Computed values

Formula, System, Theory, Remark, Result
"w-AlN with 16.7% Y on the cation sublattice, ordered as complete columns parallel to c", "stress: 0, cell: Al40Y8N48, polarization reversal path: lowest found without constraints, formula units switched: 48", r2SCAN+rVV10, not checked against measurements, energy barrier for polarization reversal 76.5 meV per formula unit
wurtzite ZnO doped with 8.33% Cd on the cation sites, "(0001) layer, 0% biaxial strain, one quasi-random Zn44Cd4O48 structure, lowest polarization-inversion path found with no constraint on the path, 48 formula units", r2SCAN meta-GGA, not checked against measurements, energy barrier for polarization reversal 59.2 meV per formula unit
N-doped Pca2₁ ZrO2 with N substituting on 3.12% of the anion sublattice and compensating O vacancies on 1.56% of O sites, "(001) film, in-plane strain +2% (biaxial), Zr32O61N2 cell, uniform P → −P via Pbcm, O ions crossing cation planes", DFT-LDA, not checked against measurements, "energy barrier for polarization reversal 147.7 meV per formula unit; energy of the switched state referenced to the as-built state, dopants staying on the same sites 16.5 meV per formula unit; Ps along c (ΔP/2) 67.3 μC cm⁻²"
"Sc,Mo-codoped polar orthorhombic ZrO2 (Pca2₁) with 12.5% Sc and 6.25% Mo on the cation sites", "no applied stress, one quasirandom Zr26Sc4Mo2O64 supercell, single-domain homogeneous reversal by way of the T phase (P4_2/nmc)", DFT (PBEsol), not checked against measurements, "energy barrier for polarization reversal 22.3 meV per formula unit; energy of the switched state referenced to the as-built state, dopants staying on the same sites 1.7 meV per formula unit; Ps along c (ΔP/2) 49.9 μC cm⁻²"
polar orthorhombic (Pca21) ZrO2 with Ge on 3.12% of the cation sites and Sn on 3.12% of the cation sites, "stress-free, one quasi-random Zr30GeSnO64 cell, uniform polarization reversal with oxygen crossing the cation planes, through Pbcm", DFT-LDA, not checked against measurements, "energy barrier for polarization reversal 131.6 meV per formula unit; energy of the switched state referenced to the as-built state, dopants staying on the same sites 1.0 meV per formula unit; Ps along c (ΔP/2) 71.3 μC cm⁻²"
"cation–anion codoped Pca2₁ ZrO2 (Y on 3.12% of cation sites, Cl on 1.56% of anion sites)", "σ = 0, one Zr31YO63Cl SQS supercell, coherent polarization reversal with polar/spacer layer exchange", DFT (PBEsol), not checked against measurements; another path to the same state is lower, energy barrier for polarization reversal 96.6 meV per formula unit
wurtzite ZnO co-doped with Na (16.7% of cation sites) and In (16.7% of cation sites), "cell relaxed to zero stress, single Zn32Na8In8O48 SQS, all units switched together via the layered hexagonal phase", DFT (PBEsol), not checked against measurements, "energy barrier for polarization reversal 45.2 meV per formula unit; energy of the switched state referenced to the as-built state, dopants staying on the same sites -4.8 meV per formula unit"
"Ba,Nb-codoped polar orthorhombic HfO2 (Pca2₁) with 6.25% Ba and 12.5% Nb on the cation sites", "σ = 0, one Hf26Nb4Ba2O64 SQS supercell, coherent polarization reversal with polar/spacer layer exchange", HSE06 on r2SCAN+rVV10 geometries, "not checked against measurements; may be too low, as this method's own top may lie elsewhere", energy barrier for polarization reversal 5.9 meV per formula unit
wurtzite-type Al0.75Sc0.25N containing Si at 6.25% of cation sites and charge-balancing cation vacancies at 2.08% of cation sites, "biaxially strained (-1%) (0001) film, single Al32Sc12Si3N48 SQS, coherent polarization reversal through the layered hexagonal phase", r2SCAN+rVV10, not checked against measurements, "energy barrier for polarization reversal 349.7 meV per formula unit; energy of the switched state referenced to the as-built state, dopants staying on the same sites -1.4 meV per formula unit; Ps along c (ΔP/2) 122.1 μC cm⁻²"